[r²SCAN+rVV10] Ag2CdSnSe4 (I-4): ρ_calc = 5.74 g/cc, E_coh = 3.13 eV/atom [measured: Ag2CdSnSe4 (orthorhombic, Cmc21): density 5.821 g/cm³ (calculated from X-ray cell)]